First-principles data

At the ωB97X-D3(BJ) level, the gas-phase conversion of RhCl(PF3)2 to Rh(HCOO)(PF3)2 via protonolysis by HCOOH with release of HCl shows a r(Rh–O) for the bond formed in the first product of 2.12 Å, a MBO(Rh–O) for the new bond in the first product of 0.87, a Hirshfeld charge of Rh in the first product of 0.15 e, a d(H–Cl) of the new bond in the second product of 1.28 Å and a H–Cl Mayer bond order in the second product (new bond) of 0.99.
At the r²SCAN+rVV10 level, wurtzite Zn0.67Mg0.33O:Li (8.33% of cation sites) with compensating O vacancies (4.17% of O sites) (stress-free, Zn28Mg16Li4O46 SQS supercell, one configuration, monodomain) shows an electronic (clamped-ion) part of the piezoelectric coefficient e33 of -0.39 C/m², an ionic contribution to the piezoelectric coefficient e33 of 1.85 C/m² and a clamped-ion elastic constant C33 of 269 GPa.
At the B2GP-PLYP-D3(BJ)//ωB97X-D3(BJ) level, the gas-phase dissociative ionization e⁻ + SiH2(OMe) → SiH2⁺ + OCH3 + 2 e⁻ (remark: not checked against measurements) shows a thermochemical reaction threshold ΔE(0 K) of 12.70 eV.
At the ωB97X-D3(BJ) level, the protonolysis channel of the gas-phase WF6 + CH3CH(CH3)OH reaction leading to W(CH3CH(CH3)O)F5 + HF shows a Δ‡S at 298 K and 1 bar (singlet PES, referenced to separated reactants) of -170.0 J/(mol K) and a zero-point energy correction to the activation enthalpy from separated reactants (singlet pathway) of -2.1 kJ/mol.